Computed values

1. decomposition of chemisorbed or physisorbed SiHI3 to surface-bound SiI3 and H on Ni/Si-terminated NiSi(111): r2SCAN+rVV10//rev-vdW-DF2 (remark: the same calculation in rev-vdW-DF2 missed its lab check; further bonds break past the saddle) activation barrier from the adsorbed reactant 0.09 eV, energy of the transition state relative to the gas-phase reactant -0.73 eV
2. titanium substituting for hafnium near the interface of amorphous HfO2 on amorphous SiO2, 0.4 Å from interface 2 in a-HfO2, coordinated by 7 O: r2SCAN (remark: one site in one model; shallow levels aren't counted; includes a wider rearrangement of the stack) stable charge with the Fermi level at the VBM of amorphous HfO2 0.00 e, stable charge with the Fermi level at the CBM of amorphous HfO2 -4 e
3. TiN(111) covered by 2/3 ML O + 1/3 ML OH, both on the N sites that continue the bulk lattice, Sn atom (in C6H20N3Sn, which has no bond to the surface; bonded to 3 N) of reacted Sn(NMe2)4 (split into C6H20N3Sn (with H2 from the slab, with no bond to the surface) and C2H7N (with H from the slab, with no bond to the surface)), adsorbed at an areal density of 1.08/nm²: r2SCAN ΔSCF on r2SCAN+rVV10 geometries (remark: its lab check passed, but had no case like this; an idealized termination; its calibration, in a metal, may not carry over; other products may be lower; the hole is probably overscreened in this small cell; a charge-transfer final state, so the main line may lie higher) core-level Sn 3d5/2 binding energy (from the Fermi level, calibrated to one measured line) 486.60 eV
4. SiH3SiHSiH3(ads) on the mixed Si–Ti termination of C54-TiSi2(131) (unit cell edges a < b < c): rev-vdW-DF2 (remark: this method missed its lab check) formation energy (against SiH4(g) and H2(g)) -2.46 eV
5. TMIn precursor adsorbed on a bare (110)-oriented In0.5Ga0.5As substrate, not dissociated, surface concentration 0.69E14 cm-2: r2SCAN+rVV10 (remark: this method missed its lab check; partly dissociated, with a bond stretched by over 18%; the alloy is an ordered stand-in) adsorption energy (negative if bound) -1.54 eV
6. amorphous In-Ga-Zn oxide (In:Ga:Zn = 2:2:1), O atom (bonded to 1 In, 1 Ga and 1 Zn at 1.84 to 2.05 Å) (the lower in coupling of 2 such), defect-free, quenched sample 6: LAK on r2SCAN geometries (remark: such values missed their lab check; a learned potential made the glass) quadrupole coupling C_Q of ¹⁷O 4.85 MHz
7. Ca-Ge co-doped wurtzite AlN with 8.33% Ca and 8.33% Ge on the cation sites, zero stress, one Al40Ca4Ge4N48 special quasirandom structure (SQS): r2SCAN+rVV10 volume per cation site 21.83 Å³, c/a ratio 1.603, mean internal parameter u 0.3815
8. amorphous HfO2 surface with an OH density of 6.7 nm⁻², reaction OH* + toluidine → C7H8N* + H2O (toluidine = p-toluidine), in-plane cell area 1.19 nm², pressure of the gas 10 Pa: transition-state theory on HSE06-D3(BJ)//r2SCAN+rVV10 (remark: r2SCAN+rVV10 missed its lab check on sticking probabilities; one patch of a glass that a learned potential made; with estimated vibrations) log10 of the net rate per site in s⁻¹, ignoring competing reactions (150 °C) -5.9, log10 of the net rate per site in s⁻¹, ignoring competing reactions (250 °C) -1.7, log10 of the net rate per site in s⁻¹, ignoring competing reactions (350 °C) -0.5, log10 of the net rate per site in s⁻¹, ignoring competing reactions (450 °C) -0.2
9. ZnO in the P63mc structure containing 8.8×10²⁰ indium impurities per cubic centimeter on 2.08% of the zinc lattice positions, neutral dopants on a regular lattice, r2SCAN cell of the dopant-free crystal, SOC off: LAK on r2SCAN geometries (remark: not checked against measurements) number of free electrons per dopant 1
10. SrIn (space group Fdd2, No. 43), r²SCAN geometry, c < a < b setting: r2SCAN (remark: its Fermi surface is small, so slight doping could change this greatly) mean Fermi velocity 2.70 ×10⁵ m/s
11. zinc-blende gallium(III) arsenide (space group F-43m, No. 216), substitutional oxygen on the arsenic site adjacent to a gallium vacancy, charge -1, spin 1/2, about Cs symmetry, nucleus: As with 4 Ga at 2.45 to 2.47 Å, 4.16 Å from the atom with the most spin, mean of 2 alike, the higher in isotropic coupling's size of 2 such: HSE06 (remark: rough, as it's sensitive to the k-mesh) quadrupole coupling eQVzz/h of ⁷⁵As -6.38 MHz, field-gradient asymmetry η 0.71
12. one N atom replacing one O atom in a-InGaZnO4 at a reduced density of 5.24 g/cm³, O site originally coordinated by two Zn at 1.99 and 2.00 Å and two In at 2.05 and 2.16 Å: HSE06 (remark: a learned potential made the glass; not checked against measurements, and a related check on crystals missed; one site in one model) transition level above valence band (+1/-1) 1.49 eV
13. Zr2Al (space group I4/mcm, No. 140), (100) single crystal, transport along [001], fully diffuse surface scattering (p = 0): r2SCAN + a Boltzmann size-effect model (remark: not checked against measurements; its bulk resistivity comes from a calculation that missed its lab check) thin-film resistivity at 295 K (5 nm thick) 37.3 μΩ cm, thin-film resistivity at 295 K (10 nm thick) 34.4 μΩ cm, thin-film resistivity at 295 K (20 nm thick) 33.0 μΩ cm
14. Hf0.5Zr0.5O2 (polar orthorhombic, Pca2_1) co-doped with La on 3.12% and Ga on 3.12% of cation sites, with charge-compensating vacancies on 1.56% of the O sublattice, σ = 0, one Hf15Zr15LaGaO63 SQS supercell, coherent polarization reversal with polar/spacer layer exchange: r2SCAN (remark: not checked against measurements) energy of the reversed state relative to the start, with the dopants left in place 14.6 meV per formula unit, spontaneous polarization (half the charge switched along c) 45.6 μC/cm²
15. amorphous phase of In-Ga-Zn-O with 10:1:1 cation stoichiometry, O atom (of a hydroxyl; neighbours In at 2.23 Å (which has 6 O), In at 2.35 Å (6 O), In at 2.41 Å (6 O); H at 0.971 Å; 0.97 Å from the defect) at interstitial H (charge +1; as a hydroxyl; nearest metals In at 2.5 Å, In at 2.6 Å, In at 2.6 Å, In at 2.9 Å and In at 3.1 Å): r2SCAN (remark: not checked against measurements; a learned potential made the glass; without the cell's charged background, about 0.2 eV higher per unit of positive charge; with the core hole its sign may differ) initial-state O 1s binding-energy shift (relative to its element's mean in the defect-free film) 0.71 eV, initial-state O 1s binding-energy shift (relative to the same atom without the defect) 0.98 eV
16. P-substituted SiGe (F-43m, Ge-site dopant fraction 6.25%, dopant concentration 1.5×10²¹ cm⁻³), ordered alloy, periodic dopants in charge state q = 0, undoped lattice parameters from r2SCAN, w/o SOC: HSE06 on r2SCAN geometries (remark: this method missed its lab check; the sampled k-points may miss some valleys) Fermi level above the valence band edge 1.427 eV, optical effective mass of the electrons 0.383 m_e, unscreened plasma energy 2.30 eV